First-principles data

formula, system, method, remark, result
the reaction Ir(CH2CHCH2)* + O* → Ir* + CH2CH(CH2)O* on Ir(111), -, harmonic transition-state theory on RPBE//rev-vdW-DF2, "the saddle is only one stage's, and another may be higher; DFT didn't follow the whole path", "log10 of the forward rate constant in site⁻¹ s⁻¹ at 200 °C and unit coverages -10.3; log10 of the forward rate constant in site⁻¹ s⁻¹ at 300 °C and unit coverages -6.4; log10 of the forward rate constant in site⁻¹ s⁻¹ at 400 °C and unit coverages -3.6; lg(k_rev/s⁻¹) at 300 °C, site-normalised, unit coverages 7.6"
Nb(110) whose terrace holds 0.8 F atoms per nm², "etch step *NbF4 + *F → NbF5(g) (the Nb is an adatom, and takes F from the terrace), 1.23 nm² cell", r2SCAN+rVV10, not checked against measurements; its electronic state is in doubt; other bonds change too, desorption energy of the gaseous product from its lowest adsorbed form found 2.84 eV